First-principles data

compound	space group	case	theory	remark	defect formation energy [eV]
CaIn2Bi	P4/mmm	neutral In vacancy, 32-atom cell, from the pure elements	r²SCAN	doubtful	0.39
Ge2Si7C	R3m, no. 160	neutral missing silicon atom (site 5 of 7), relative to the pure elements, supercell of 30 atoms	r²SCAN	-	1.34
Co2PtNiAl4	R-3m, no. 166	neutral aluminum-on-platinum antisite defect, relative to the pure elements, supercell of 32 atoms	r²SCAN+rVV10	doubtful: it includes the strain energy of another functional's geometry	2.85
ordered WS1.5Se0.5	Imm2, no. 44	neutral missing selenium atom, relative to the pure elements, supercell of 24 atoms	r²SCAN+rVV10+SOC	doubtful: it includes the strain energy of another functional's geometry	2.97
Si9C	I-4	neutral H interstitial, 30-atom cell, Si-rich	LDA	doubtful: it includes the strain energy of another functional's geometry	1.21
ordered In0.875Ga0.125Te0.25Se0.75	Pm, no. 6	neutral missing selenium atom (site 3 of 6), relative to the pure elements, supercell of 32 atoms	PBEsol+D3(BJ)	doubtful: it includes the strain energy of another functional's geometry	2.76
RbSnCl3	R-3, no. 148	neutral missing rubidium atom, relative to the pure elements, supercell of 30 atoms	LDA	doubtful: it includes the strain energy of another functional's geometry	4.69
BeSnPAs	Cc	neutral As vacancy, 32-atom cell, from the pure elements	PBEsol	-	1.93
Au4CuGa2	Pbam	neutral Au vacancy (13-fold site), 28-atom cell, from the pure elements	r²SCAN+D3(BJ)-ATM	-	0.49
Zr2TaNbTe8	P-3m1	neutral Te vacancy (site 3 of 4), 36-atom cell, from the pure elements	BEEF-vdW	doubtful: it includes the strain energy of another functional's geometry	2.24
La3PdAl3Si2	P31m, no. 157	neutral interstitial nitrogen, relative to the pure elements, supercell of 27 atoms	OFR2	doubtful: it includes the strain energy of another functional's geometry	-1.89
KH3Cu2P2O8F2	C2/m, no. 12	neutral missing oxygen atom (site 2 of 3), relative to the pure elements, supercell of 36 atoms	r²SCAN	-	4.24
HgZn3STe3	P3m1	neutral Te vacancy (next to 3 Hg and 1 Zn), 32-atom cell, from the pure elements	PBEsol	-	0.94
HfFe4Ge2	P4_2/mnm, no. 136	neutral missing germanium atom, relative to the pure elements, supercell of 28 atoms	PBEsol	-	2.84
Rb3PoH	R-3m, no. 166	neutral interstitial rubidium, relative to the pure elements, supercell of 35 atoms	r²SCAN	-	2.23
TaPdNiTe3	-	neutral missing tellurium atom (next to 3 Pd and 1 Ta) in a sheet, relative to the pure elements, supercell of 36 atoms	HSE06	doubtful: it includes the strain energy of another functional's geometry	1.85
BaPdSbO6	P312, no. 149	neutral missing oxygen atom, relative to the pure elements, supercell of 27 atoms	PBEsol	-	0.81
ScIn4AlN6	C2	neutral N vacancy (next to 1 Al and 3 In), 36-atom cell, from the pure elements	HSE06	doubtful: it includes the strain energy of another functional's geometry	2.38
BaRhIrSn2	P4/nmm, no. 129	neutral tin-on-rhodium antisite defect, relative to the pure elements, supercell of 30 atoms	PET-OMat-S (machine-learned potential)	-	1.02
KH	Fm-3m, no. 225	neutral interstitial copper, H-rich limit, 32-atom supercell	r²SCAN	-	2.35
CePdSb2	P4/nmm	neutral Pd-on-Sb antisite (8-fold site), 32-atom cell, from the pure elements	MACE-MPA-0 (machine-learned potential)	-	0.34
YMn8Fe4	I4/mmm, no. 139	neutral missing manganese atom (10-fold site), relative to the pure elements, supercell of 26 atoms	r²SCAN	doubtful: the cell may not be fully relaxed	1.14
Sc2Pt3Al	R-3m, no. 166	neutral scandium-on-aluminum antisite defect, relative to the pure elements, supercell of 24 atoms	MS0	doubtful: it includes the strain energy of another functional's geometry	0.98
Pb2Bi2S3Po2	P-3m1	neutral Po interstitial, 36-atom cell, from the pure elements	r²SCAN+rVV10	-	2.20